Q: What does HSE06 give for a freestanding sheet of ZnMgSn₆O₈?
A: The computed band gap is 3.6 eV.